First-principles data

| Formula | System | Functional | Remark | Result |
|---|---|---|---|---|
| missing Ga atom near the Al<sub>2</sub>O<sub>3</sub>/Ga-terminated GaAs(001) interface | depth 0.8 Å into GaAs from interface 1 (top cation-terminated GaAs(001)/Al<sub>2</sub>O<sub>3</sub> interface), bonded to 2 As and 2 O | HISS | one site in one model; a metastable level in HSE06; the same calculation in HSE06 missed its lab check | transition level above valence band of GaAs (0/-1) 0.14 eV |
| H interstitial adjacent to the Ga-terminated GaAs(001)/HfO<sub>2</sub> interface | 0.1 Å into the amorphous HfO2 from interface 2, the lower cation-terminated (001) face of GaAs against HfO2, bonded to 1 O at charge +1, bonded to 1 Ga + 1 Hf at charge -1 | HISS | one site in one model; the same calculation in HSE06 missed its lab check | transition level above valence band of GaAs (+1/-1) 1.24 eV |